AgCuZnSiTe4 (space group I-4) | hybrid DFT (HSE06) | calculated VBM–CBM gap: 1.61 eV
Y15Bi16MoO48 (space group R3) | hybrid DFT (HSE06) | calculated VBM–CBM gap: 2.25 eV
Li2HfWO6 (space group R3) | hybrid DFT (HSE06) | calculated VBM–CBM gap: 4.67 eV
Ca3InV4(PO4)8 (space group Cm) | r²SCAN+U | calculated VBM–CBM gap: 0.31 eV
Y2CrSbO7 (space group Imma) | hybrid DFT (HSE06) | calculated VBM–CBM gap: 3.50 eV
calcium pyroniobate (Ca2Nb2O7) (space group P21) | hybrid DFT (HSE06) | calculated VBM–CBM gap: 4.70 eV [lab value: Ca2Nb2O7 (phase not stated): band gap 4.3 eV (powder)]
MgCd2Te2S (space group Imm2) | hybrid DFT (HSE06) | calculated VBM–CBM gap: 1.90 eV
KSnBr2F (space group P21/m) | G0W0 with spin-orbit coupling | calculated VBM–CBM gap: 4.69 eV
M′-type neodymium orthotantalate | hybrid DFT (HSE06) (remark: 4f levels left out) | calculated VBM–CBM gap: 5.59 eV
CaYZn10 (space group Pmmm) | DFT (r2SCAN) | calculated VBM–CBM gap: 0.00 eV
CaAcAl (space group P63/mmc) | DFT (r2SCAN) | calculated VBM–CBM gap: 0.00 eV
SnSi2O6 (space group C2/c) | hybrid DFT (HSE06) | calculated VBM–CBM gap: 5.26 eV